Compound	Symmetry	Theory	Formation energy per atom [eV per atom]
KMo₃Te₃	P6₃/m	r²SCAN+rVV10	-0.57